Computed values

Q: What does rev-vdW-DF2 give for TaF₅ adsorbate on TaSi₂(101̄2), Si-terminated?
A: The shortest interfacial Ta–Si bond, adsorbate Ta to surface Si is 2.80 angstrom, the shortest interfacial F–Ta bond, adsorbate F to surface Ta is 2.25 angstrom and the d_max(Ta-F) within the adsorbate is 2.02 angstrom.